| formula | symmetry | theory | average Bader charge of C [e] | average Bader charge of H [e] | average Bader charge of N [e] | average Bader charge of Br [e] |
|---|---|---|---|---|---|---|
| C4H14Br2N2 | P21/c | r2SCAN+rVV10 | 0.14 | 0.23 | -1.13 | -0.75 |